r2SCAN gives Pb<sub>2</sub>Pa<sub>2</sub>O<sub>7</sub> (Cmmm) a field gradient Vzz (Pb) of -21.2 ×10²¹ V/m², a field gradient's asymmetry (Pb) of 0.49, a field gradient Vzz (Pa) of 35.2 ×10²¹ V/m² and a field gradient's asymmetry (Pa) of 0.99.
r2SCAN gives LaMn<sub>6</sub>As<sub>4</sub> (P-6m2) a states at the Fermi level of 0.38 per eV per atom.
r2SCAN+rVV10 shifted to the HSE06 gap gives LaAgSeS (R-3m) a calculated onset above band gap of 0.07 eV, an onset of direct absorption at 10 per μm of 3.11 eV, a direct absorption at 589 nm of 0.00 per μm and an efficiency of an ideal solar cell 0.5 μm thick by direct absorption of 9.4 %.
r2SCAN+U+rVV10 predicts that Cs3Cu2MnCl8 (P21/m) has a volume of 28.9 Å³ per atom.
r2SCAN shifted to the HSE06 gap predicts that KAcO2 (R-3m) has an onset of direct absorption at 1 per μm of 5.14 eV, a calculated onset above band gap of 0.60 eV, an onset of direct absorption at 10 per μm of 5.51 eV, a direct absorption at 589 nm of 0.00 per μm and an efficiency of an ideal solar cell 0.5 μm thick by direct absorption of 0.0 %.
r2SCAN gives Ca11Re4O24 (I41) a states at Fermi level with spin-orbit coupling of 0.14 per eV per atom.
r2SCAN+rVV10 predicts that La4IrAsSe2 (P2/m) has a resistivity times mean free path along worst axis of 36.8 ×10⁻¹⁶ Ω m².
r2SCAN+rVV10 gives RbSrGeCl<sub>5</sub> (C2/c) a nearest neighbours (Ge–Cl) of 2.38 Å, a nearest neighbours (Sr–Cl) of 2.81 Å and a nearest neighbours (Rb–Cl) of 3.20 Å.
r2SCAN+rVV10 predicts that Bi(HSeO3)(SeO3) (Cc) has a hole density of states mass of 7.6 m_e, an effective density of valence states at 300 K of 5.3e+20 per cm³ and a distance to the next valence band of 0.21 eV.
r2SCAN gives ZnHf<sub>3</sub>N<sub>2</sub> (P6<sub>3</sub>/mmc) an interband ε2 (3 eV) of 9.9 and an interband ε2 (5 eV) of 6.2.
HSE06 gives BaPb<sub>2</sub>O<sub>2</sub>Te (P2<sub>1</sub>/m) a calculated least direct gap of 2.30 eV, a calculated band gap with spin-orbit coupling of 1.97 eV and a calculated least direct gap with spin-orbit coupling of 2.11 eV.
r2SCAN gives CaAuIn (P6<sub>3</sub>/mmc) a states at the Fermi level per eV per atom of its element (Ca 3d) of 0.36, a states at the Fermi level per eV per atom of its element (Au 5d) of 0.073, a states at the Fermi level per eV per atom of its element (In 5s) of 0.031 and a states at the Fermi level per eV per atom of its element (In 5p) of 0.65.